Within r2SCAN meta-GGA, V<sub>2</sub>SiO<sub>5</sub> (Fddd, No. 70) is found to have a modulus of rigidity (G) of 72 GPa and a tensile modulus of 193 GPa.

strontium neodymium bismuth oxide (Sr<sub>2</sub>NdBiO<sub>6</sub>) (P2<sub>1</sub>/c, No. 14) was studied in r²SCAN+rVV10, where its volumetric mass density equals 6.72 g/cm³ and its E<sub>compound</sub> − E<sub>competing</sub> phases equals -24 meV per atom.